Calculated properties

We ran r²SCAN on the (010) surface of SrPb in Cmcm (ending in Sr over Pb) and found that its electron work function is 2.18 eV.
When the (111) facet of In8SbAs7 in F-43m (terminated by a half layer of In, with In beneath) is calculated with r2SCAN+rVV10, the electron work function is 4.80 eV.
When the (110) facet of NiGa5 in I4/mcm (terminated by 2 Ga, with Ga beneath) is calculated with r²SCAN, the electron work function is 4.40 eV.
We ran r²SCAN on the (10-10) facet of CeCo3B2 in P6/mmm (CeCo-terminated, with B beneath) and found that its electron work function is 3.60 eV.
When the (001) surface of ThCr2Ge2 in I4/mmm (ending in half a plane of Th over Ge) is calculated with r²SCAN, the electron work function is 2.90 eV.
We ran r²SCAN on the (001) surface of TmPd2Si2 in I4/mmm (ending in half a plane of Tm over Si) and found that its electron work function is 3.15 eV.
When the (10-10) facet of BaSrGa2Si2 in P-3m1 (terminated by a half layer of BaSr, with GaSi beneath) is calculated with r²SCAN, the electron work function is 2.40 eV.
We ran r²SCAN on the (101) facet of CaSi3 in I4/mmm (terminated by a half layer of Si, with Ca beneath) and found that its electron work function is 3.91 eV.
When the (101) surface of Ni3Pt4Sn in I4/mmm (ending in half a plane of Ni over Pt) is calculated with r²SCAN, the electron work function is 4.86 eV.
When the (211) facet of YPd2O4 in I41/a (terminated by 2 O, with YO beneath) is calculated with r²SCAN, the electron work function is 5.32 eV.
When the (031) facet of NiSi2P3 in Imm2 (P-terminated, with 2 P beneath) is calculated with r²SCAN, the electron work function is 5.43 eV.
When the (110) facet of YHfAu4 in P4/mmm (YHfAu4-terminated, with YHfAu4 beneath) is calculated with r²SCAN, the electron work function is 4.12 eV.
When the (100) facet of GdTl in P4/mmm (Gd-terminated, with Tl beneath) is calculated with r²SCAN, the electron work function is 2.86 eV.
When the (010) facet of SnNb5Se8 in C2/m (SnNb5Se8-terminated, with SnNb5Se8 beneath) is calculated with r²SCAN, the electron work function is 4.57 eV.
We ran r²SCAN on the (10-11) facet of V4AlC2P in P-6m2 (P-terminated, with V and C beneath) and found that its electron work function is 4.72 eV.
We ran r²SCAN on the (110) facet of A15 V3Au (terminated by a half layer of Au, with V beneath) and found that its electron work function is 4.22 eV.